Calculations on Hf2Nb2B3 (space group C2/m) with r2SCAN yield a mean distance from the B site to its 6 nearest neighbours of 2.332 Å.